DFT results

compound & symmetry & system & functional & remark & result & expt. \\
\hline
CdGa4Sb4S & R3m & +0.8% uniaxial strain along [11-20] & MACE-MPA-0 (machine-learned potential) & - & volume 29.3 Å³ per atom & - \\
tetragonal HfZrSi$_{2}$ & No. 123 & +2% uniaxial strain along [100] & DFT-PBEsol & - & lowest optical phonon at the zone centre (negative if imaginary) 90.89 cm⁻¹ & - \\
Mo$_{2}$S$_{2}$SeTe & - & two-dimensional crystal & DFT-HSE06 & doubtful: two programs disagree under PBEsol & share of 589 nm light that the free film absorbs 3.520 %; share of 193 nm light that the free film absorbs 15.87 % & - \\
tetragonal HfZrIr$_{2}$Co$_{2}$Tl$_{2}$ & No. 115 & - & PBEsol+SOC & - & calculated band gap 0.00 eV & - \\
monoclinic B$_{6}$As$_{5}$Sb & No. 6 & - & sX-LDA & - & calculated band gap 1.20 eV & - \\
triclinic C$_{4}$H$_{5}$BrClN$_{3}$ & No. 2 & at 1 GPa & r2SCAN+D3(BJ) & - & longest distance from Br to its first shell of neighbours 1.879 Å; change in volume -6.028 % & - \\
tetragonal UPSe & No. 129 & - & DFT (LDA) & - & energy of formation -0.92 eV per atom & - \\
rhombohedral Sc$_{3}$CrHf$_{3}$N$_{8}$ & No. 166 & - & BLYP & doubtful: it includes the strain energy of another functional's geometry & energy of formation -1.82 eV per atom & - \\
monoclinic Sr$_{2}$TeSeV$_{4}$O$_{16}$ & No. 12 & at 4.5 GPa & DFT-r2SCAN & - & mean electron mass 1.19 electron masses & - \\
hexagonal Cd$_{4}$ScAlO$_{7}$ & No. 194 & - & SevenNet-0 (machine-learned potential) & - & lowest optical phonon at the zone centre (negative if imaginary) 14.17 cm⁻¹ & - \\
monoclinic C$_{6}$Br$_{4}$O$_{6}$Ru$_{2}$ & No. 12 & +1.2% shear strain between [100] and [010] & HSE06+D3 & doubtful & hole mass (harmonic mean over directions) 5.053 m_e & - \\
CoNiSn2 & P21/m & - & PET-OMat-S (machine-learned potential) & - & lowest optical phonon at the zone centre (negative if imaginary) 71.11 cm⁻¹ & - \\
Fe4As3PSe4 & P-1 & P-1 order with 40% unlike pairs & DFT-PBEsol & - & calculated band gap 0.41 eV & - \\
cubic TiAl$_{3}$ & No. 225 & - & DFT-r2SCAN & - & density 3.357 g/cm³; mean distance to the nearest neighbour 2.745 Å; lattice constant a 6.340 Å; mean distance from the Al site to its 8 nearest neighbours 2.745 Å & TiAl3 (I4/mmm): density = 3.35 g/cm³ \\
rhombohedral Sr$_{8}$SnPbO$_{12}$ & No. 148 & - & DFT-r2SCAN & - & median energy of the optical transitions 8.695 eV & - \\
CsInSe2 & C2/c & - & SOGGA & - & volume 35.9 Å³ per atom & - \\